Computed values

NiSiO₃ (nickel metasilicate) (space group C2/c) was studied in Boltzmann equation in the hybrid HSE06, where its share of the lattice thermal conductivity that is tunnelling between modes at 300 K by the Boltzmann equation in HSE06 equals 10.33 % and its mean width of the phonons, as a share of their frequency, in HSE06 at 300 K equals 2.0 %.

Within Boltzmann equation in the hybrid HSE06, NaLiTe (space group Pnma) is found to have a share of the lattice thermal conductivity that is tunnelling between modes at 300 K by the Boltzmann equation in HSE06 of 6.00 %, a ratio of the best direction's lattice thermal conductivity to the worst's at 300 K by the Boltzmann equation in HSE06 of 1.12, a lattice thermal conductivity in its worst direction at 300 K by the Boltzmann equation in HSE06 of 1.84 W/(m K), a mean width of the phonons, as a share of their frequency, at 300 K by the Boltzmann equation in HSE06 of 3.20 % and a mean lattice thermal conductivity in HSE06 at 300 K of 1.94 W/(m K).

Within Boltzmann equation in the hybrid HSE06, Li₂MgGeS₄ (space group I-4) is found to have a share of the lattice thermal conductivity that is tunnelling between modes at 300 K by the Boltzmann equation in HSE06 of 1.00 %, a ratio of the best direction's lattice thermal conductivity to the worst's at 300 K by the Boltzmann equation in HSE06 of 1.25, a lattice thermal conductivity in its worst direction at 300 K by the Boltzmann equation in HSE06 of 9.91 W/(m K), a mean width of the phonons, as a share of their frequency, at 300 K by the Boltzmann equation in HSE06 of 1.40 % and a mean lattice thermal conductivity in HSE06 at 300 K of 10.7 W/(m K).

Within Boltzmann equation in the hybrid HSE06, Pm₂S₃ (promethium(III) sulfide) (space group R-3c) is found to have a share of the lattice thermal conductivity that is tunnelling between modes at 300 K by the Boltzmann equation in HSE06 of 3.91 %, a ratio of the best direction's lattice thermal conductivity to the worst's at 300 K by the Boltzmann equation in HSE06 of 1.09, a lattice thermal conductivity in HSE06 at 300 K in the worst direction of 3.97 W/(m K), a mean width of the phonons, as a share of their frequency, at 300 K by the Boltzmann equation in HSE06 of 2.21 % and a mean lattice thermal conductivity at 300 K by the Boltzmann equation in HSE06 of 4.09 W/(m K).